PET-MAD-S 1.6 (machine-learned potential) gives AlGaSb2 (No. 160) (1 + 1 superlattice) a V/N of 29.2 Å3/atom.
DFT (PBEsol) gives CsBaHgSb (F-43m) (remark: without LO-TO splitting) a highest-frequency Γ mode without LO–TO splitting of 92 cm⁻¹.
PET-OMAD-S (machine-learned potential) predicts that C2GePTa4 (No. 187) (remark: without LO-TO splitting) has a highest-frequency Γ mode without LO–TO splitting of 642 cm⁻¹.
revPBE0+SOC gives Cs2ZrF6 (P-3m1) a computed direct band gap of 10.03 eV.
MS-B86bl gives ScPt2 (I4/mmm) a V/N of 16.9 Å3/atom.
MGGAC predicts that HfPtSi (No. 216) has an electron effective mass of 0.99 m₀.
DFT (LDA) predicts that B2O5PbSZr (No. 1) has a directionally averaged hole effective mass (harmonic mean) of 1.117 m₀ and a ΔE_mix vs. R-3 PbB2ZrO6 and R-3 PbB2ZrS6 of 3.313 meV per atom.
DFT (r2SCAN) predicts that LaS3Se2TeTl3Y2 (No. 8) (remark: doubtful) has an electron effective mass of 1.78 m₀.
HSE06+D3(BJ) gives BiScO3 (R-3) (remark: without LO-TO splitting) a highest-frequency Γ mode without LO–TO splitting of 602 cm⁻¹.
SevenNet-0+D3(BJ) (machine-learned potential) predicts that LiS2Sb (No. 62) (remark: without LO-TO splitting) has a highest-frequency Γ mode without LO–TO splitting of 372 cm⁻¹.
DFT (r2SCAN) gives Ba3Hf2O7 (No. 139) (+1.5% biaxial strain in the (100) plane) a lattice constant c of 22.14 Å, a density of 7.527 g/cm³, an average nearest-neighbour interatomic distance of 2.273 Å, a shortest Ba–neighbor distance in the first coordination shell of 2.736 Å, a maximum first-shell bond length around barium of 2.993 Å and an ε⊥ (normal to the (100) plane) of -0.722 %.
hybrid DFT (HSE06) gives La2Mn2O3Te2 (No. 71) a computed direct band gap of 2.530 eV and a largest on-site spin moment of 4.230 Bohr magnetons.